Computed values

Calculations on an O vacancy with added N near the interface of orthorhombic HfO2(100) on amorphous SiO2 (0.3 Å into the orthorhombic HfO2 from interface 1) with HSE06 (remark: one site in one model; a metastable level; the defect moves or rebonds away from this site; includes a wider rearrangement of the stack; this method missed its lab check) yield a transition level above valence band of orthorhombic HfO2 (+5/+4) of 2.31 eV, a transition level above valence band of orthorhombic HfO2 (+4/+3) of 2.20 eV and a transition level above valence band of orthorhombic HfO2 (+3/+2) of 2.18 eV.

With HSE06, we obtain for a vacant O site near the interface of orthorhombic-phase HfO2(100) on amorphous Al2O3 (4.6 Å into orthorhombic HfO2 from interface 2, site bonded to 3 Hf) (remark: one site in one model; this method missed its lab check) a transition level above valence band of orthorhombic HfO2 (+2/+1) of 3.62 eV, a transition level below conduction band of orthorhombic HfO2 (+2/+1) of 2.41 eV, a transition level above valence band of amorphous Al2O3 (+2/+1) of 3.07 eV, a transition level below conduction band of amorphous Al2O3 (+2/+1) of 2.37 eV, a transition level above valence band of orthorhombic HfO2 (+1/0) of 4.11 eV and a transition level below conduction band of orthorhombic HfO2 (+1/0) of 1.92 eV.